r²SCAN+SOC run on (311) L12 Pt3In surface, 3.6-Å-thick slab (remark: doubtful: it includes the strain energy of another functional's geometry) finished: E_surf = 1.59 J/m2
PET-MAD-S 1.6 (machine-learned potential) run on (11-20) hexagonal tantalum disilicide surface, 3.2-Å-thick slab finished: E_surf = 2.04 J/m2
DFT (PBEsol) run on Rb2CuVS4 (Fddd), (010) surface, 9.9 Å film finished: E_surf = 0.29 J/m2
PET-OMat-S (machine-learned potential) run on (001) LaNi4In6 surface (I-42m), 4.7-Å-thick slab finished: E_surf = 0.99 J/m2
optB86b-vdW run on NiPS (Pca21), (110) surface, 7.7 Å film (remark: doubtful: it includes the strain energy of another functional's geometry) finished: E_surf = 1.11 J/m2
HSE06 hybrid DFT run on CsCdTlCl6 (P312), (11-20) surface, 6.8 Å film finished: E_surf = 0.08 J/m2
PET-OMAD-S+D3(BJ) (machine-learned potential) run on (001) IrBiSe surface (P213), 9.4-Å-thick slab finished: E_surf = 1.55 J/m2
DFT (PBEsol) run on (100) SrPtCuAs2 surface (P4/nmm), 8.7-Å-thick slab finished: E_surf = 0.88 J/m2